Computed values

1. CuAu-I AlInAs₂: r2SCAN and r2SCAN+rVV10 optical dielectric constant 9.79, ionic part of the relative permittivity 2.42, real part of the refractive index 3.13, birefringence δ 0.001, below-gap reflectance 0.266, electronic polarizability αe 18.0 Å³ per formula unit